Compound  Symmetry  Case  Theory  Remark  Result
Cd3MnTe4  #25  +4.5% equibiaxial strain in (001)  r2SCAN  -  longest distance from Te to its first shell of neighbours 2.872 Å; strain normal to the (001) plane -6.432 %
cubic Laves phase LaIr2  -  -1.5% equibiaxial strain in (001)  PBE  -  energy relative to the unstrained cell 6.454 meV/atom; mean in-plane stress, positive in tension -3.547 GPa
ZrWMo2N4  #164  -  PBEsol  -  lattice constant a 2.878 Å; lattice constant c 11.53 Å; density 10.50 g/cm³; mean distance to the nearest neighbour 2.170 Å
Ir5Ge2Si3  P4/mmm  -  PBEsol  -  volume 14 Å³/atom
MgPb3V2O9  Cm  -  r2SCAN  -  largest spin moment on one atom 0.000 μB
BaSrHf2O6  #123  -  LAK  doubtful  hole mass (harmonic mean over directions) 1.292 m_e
InGaSSe  #160  +3% [11-20] uniaxial strain, lateral dimensions fixed  PBE+D3(BJ)  -  mean electron effective mass 0.11 m_e
Fe2PtPdNi4  #47  +2% equibiaxial strain in (001)  PBEsol  -  lattice constant a 3.683 Å; lattice constant b 3.700 Å; lattice constant c 7.082 Å; density 11.15 g/cm³; mean distance to the nearest neighbour 2.553 Å; shortest distance from Fe to its first shell of neighbours 2.550 Å
ZrTe5  -  sheet, +2.4% biaxial strain in its plane  r2SCAN  -  theoretical band gap 0.0 eV
Sr2NbSnO6  #123  -  SevenNet-l3i5 (machine-learned potential)  -  bulk modulus 148 GPa
Ru2AsSe  Pmm2  -  r2SCAN  -  density of states within about 0.2 eV of the Fermi level 0.535 states/eV per atom; mean Fermi velocity 3.403 10⁵ m/s
Sb2IrCoO6  #99  -  rev-vdW-DF2  -  lattice constant a 3.877 Å; lattice constant c 8.003 Å; density 8.153 g/cm³; mean distance to the nearest neighbour 2.031 Å
Lu4Bi3P  #221  -  PBEsol  -  formation energy -0.8 eV/atom
LiCo2Sn  #225  in the unit cell of LiPd2Sn  LDA  doubtful: the average over energy may be far from the value at the Fermi level itself, and can even change the other way  density of states within about 0.2 eV of the Fermi level 1.248 states/eV per atom
MgCdZnO3  #8  -  SCAN  -  mean electron effective mass 0.22 m_e
MgB2ZrO6  #148  -  MACE-MPA-0 (machine-learned potential)  -  lowest optical phonon at the zone centre (negative if imaginary) 150.6 cm⁻¹
hcp nickel  #194  -  EAM (force field)  without LO-TO splitting  highest zone-center phonon frequency 321 cm-1
CoPt2Ni3Si6  #99  -0.5% equibiaxial strain in (001)  PW91  -  theoretical band gap 0.0 eV
Co2NiSi6  #139  -  PET-OMat-S (machine-learned potential)  without LO-TO splitting  highest zone-center phonon frequency 386 cm-1
Rh4CoAl3  #156  -  r2SCAN  -  net magnetic moment 0.1 μB/atom
TaNbMo2Ir4Si4  #6  -0.8% equibiaxial strain in (001)  PBEsol  -  density of states within about 0.4 eV of the Fermi level 0.526 states/eV per atom; spin polarisation near the Fermi level 2.02 %; largest spin moment on one atom 0.293 μB; energy relative to the unstrained cell 2.893 meV/atom; mean in-plane stress, positive in tension -3.809 GPa
V2HfSi  #225  -  revPBE  doubtful  theoretical band gap 0.0 eV
SnSi6C7  R3m  -  r2SCAN  -  volume 11 Å³/atom
CdZn3Se4  Pmm2  +3.6% biaxial strain in the (100) plane  PBE  -  longest distance from Zn to its first shell of neighbours 2.572 Å; strain normal to the (100) plane -2.420 %
PdFe2  #194  -  SevenNet-l3i5 (machine-learned potential)  -  lowest optical phonon at the zone centre (negative if imaginary) -109.6 cm⁻¹
Zn3HgSeTe3  #160  -  Stillinger-Weber (force field)  -  lowest optical phonon at the zone centre (negative if imaginary) 34.35 cm⁻¹
ordered Cd0.5Hg0.5Te  #156  at 1.5 gigapascals  Stillinger-Weber (force field)  -  volume 33 Å³/atom
CoCu  #156  -  PBE  -  volume 11 Å³/atom
NbW2MoSe8  Imm2  +2.25% biaxial strain in the (010) plane  PBE+D3(BJ)  -  theoretical band gap 0.0 eV
ordered Sn0.25Ge1.75C  #8  -  r2SCAN  -  density of states within about 0.4 eV of the Fermi level 0.114 states/eV per atom
BaSrZr2S6  P-6m2  at 2 GPa  PBEsol  -  volume 23 Å³/atom
wurtzite aluminum phosphide  #186  -  vdW-DF-C09  -  shear modulus (Hill average) 42.62 GPa; Young's modulus (Hill average) 109.1 GPa; elastic constant C11 145.2 GPa; elastic constant C12 58.12 GPa; elastic constant C13 41.61 GPa